Compound  Space group  Method  Volume [Å³/atom]
Lu2CsF7  R-3m  DFT-r2SCAN  16.1